Calculated properties

compound  space group  theory  heat of formation [eV/atom]
ErFe6Al6  No. 71  r²SCAN  -0.34
Cu2AlS3  Cc  HSE  -0.68
Sr2GeN2  Cmce  r²SCAN  -0.81
K2Sr2Si2O7  P-31m  r²SCAN  -2.89
LiSn$_2$Te$_3$  Immm, #71  r2SCAN+rVV10  -0.48
CsSn$_2$(AsO$_4$)$_3$  R-3, #148  HSE  -1.50
Ca$_3$Ru$_4$Ge$_4$  I-43m, #217  r²SCAN  -0.56
YAl3Ge3  R-3  r²SCAN  -0.35
RbCaSb  P4/nmm  r²SCAN  -1.00
CaMg$_4$Ag$_2$  P4$_2$/mnm, #136  r²SCAN  -0.18
Lu$_6$RhBi$_2$  P-62m, #189  r²SCAN  -0.67
D022 NbAl$_3$  -  r²SCAN  -0.48